Computed values

r2SCAN ΔSCF on r2SCAN+rVV10 geometries run on bare Rh(111), surface Rh atom (bonded to 9 Rh, and to 2 C of the adsorbate; 0.2 Å above the adsorbate-free surface's top heavy atom) beside intact adsorbed C2H4, coverage 1.01 per nm² finished: Rh 3d5/2 binding energy (referenced to the Fermi level, calibrated to one measured line) = 307.28 eV, Rh 3d5/2 core-level shift with respect to the substrate line = 0.06 eV, Rh 3d5/2 core-level shift excluding final-state screening, relative to the same line of the substrate = -0.21 eV, screening component of the substrate-referenced rhodium 3d5/2 binding-energy shift = 0.27 eV